First-principles data

Si, Au_{Si}–O_{i} pair, charge 0, Cs symmetry / PBEsol at r²SCAN's lattice / average O–Si bond length (2 bonds of the defect O, 64-site supercell, single k-point): 1.642 Å
4H-SiC (space group P63mc), O_{C}–Ti_{Si} pair, 4H polytype, charge 0, Cs symmetry / HSE06 at r²SCAN's lattice (remark: the ground state's spin is unsure) / average distance between the defect O atom and 2 neighboring Si atoms: 1.694 Å
beta-Si3N4, Mg_{Si}–O_{N} pair, charge -1, Cs symmetry / RPBE at r²SCAN's lattice / average distance between the defect O atom and 2 neighboring Si atoms: 1.691 Å